Calculated properties

At the PBEsol on HSE06 geometries level, the Nb_Hf–Si_Hf center in monoclinic hafnium(IV) oxide in No. 14 (charge -2, spin 1/2, about C1 symmetry, nucleus: O with 1 Si at 1.65 Å, 1 Hf at 2.11 Å and 1 Nb at 2.16 Å, 2.16 Å from the atom with the most spin) (remark: may be spin-contaminated) shows an isotropic part of the ¹⁷O hyperfine tensor of 52.3 MHz, an axial component of the ¹⁷O hyperfine tensor, (A∥ − A_iso)/2 of 10.8 MHz, a ¹⁷O CQ of -3.04 MHz and a spin-up minus spin-down electron count in the atom's Voronoi cell of 0.019 electrons. At the r2SCAN on HSE06 geometries level, the Mg_Al–Zr_Al center in α-aluminum(III) oxide (charge -1, spin 1/2, about C1 symmetry, nucleus: O with 3 Al at 1.82 to 1.94 Å and 1 Zr at 2.09 Å, 2.09 Å from the atom with the most spin) (remark: in a test radical the isotropic part was over 25% off the all-electron value) shows an isotropic part of the ¹⁷O hyperfine tensor of -3.66 MHz and an axial component of the ¹⁷O hyperfine tensor, (A∥ − A_iso)/2 of -5.21 MHz.